First-principles data

At the r²SCAN+rVV10 level, BaAlSn (space group No. 187) shows a volume of 32.1 Å³/atom.